a-InGaZnO4 obtained at a quenching rate of 270 K ps⁻¹, O atom (bonded to 1 In and 2 Ga at 1.85 to 2.09 Å), defect-free, quenched sample 6 | LAK on r²SCAN geometries (remark: such values missed their lab check; a learned potential made the glass) | ¹⁷O NMR quadrupolar coupling parameter C_Q: 5.69 MHz